Al2PSb (space group P3m1), (11-20) surface, 8.2 Å film
functional: HSE06@PBE
calculated smallest direct gap: 1.826 eV